First-principles data

Task: estimate the rev-vdW-DF2//r2SCAN+rVV10 result for the reaction Hf(NMe2)4 → HfC8H24N4(H)* (in which the surface's O-H bond parts, with what it took from the surface in brackets; Hf(NMe2)4 = tetrakis(dimethylamido)hafnium) at a full inhibitor layer of hexafluoroacetylacetone (enol) (bound by Hhfac + OH* → C5HO2F6* + H2O; 2.5 per nm²) on amorphous HfO2 with 6.7 OH per nm² (1.19 nm² cell) (remark: not checked against measurements; an unconfirmed saddle; one patch of a glass that a learned potential made).
Answer: transition-state energy (relative to the separated reactants) 0.44 eV, activation barrier (from the adsorbed state) 0.99 eV and shift of the transition-state energy by the inhibitor (inhibited less uninhibited surface, each at its best site) 2.32 eV

Task: estimate the PBEsol ΔSCF on r2SCAN+rVV10 geometries result for a C atom (in C6H7; bonded to H and 2 C, and to Ru of the surface; one of 4 alike) of reacted Pt(MeCp)Me3 (split into C2H6Pt (on Ru), C6H7 (on Ru) and CH3 (on Ru)) on bare Ru(0001) (coverage 0.99 per nm²) (remark: not checked against measurements; other products may be lower).
Answer: core-level C 1s binding-energy shift (relative to C bonded to H, 2 C and Pt in gaseous Pt(MeCp)Me3, 1.41, 1.43 and 2.33 Å from its heavy neighbours, after adding the adsorbate-free surface's work function) -1.01 eV